{"formula": "Pb3O4", "sg": "Pbam", "case": "+1.5% biaxial strain parallel to (100), zero out-of-plane strain", "xc": "r2SCAN meta-GGA", "energy relative to the unstrained cell [meV/atom]": 3.683, "mean in-plane stress, positive in tension [GPa]": 2.210}